First-principles data

According to ωB97X-D3(BJ), gaseous SiHF2Br⁻ (doublet, anion of: bromodifluorosilane) has a Hirshfeld spin population on the H atom of 0.05, a lowest Hirshfeld spin population among the fluorine atoms of 0.03, a maximum Hirshfeld spin population ρ_s(F) of 0.09 and a Hirshfeld spin population on the Br atom of 0.20.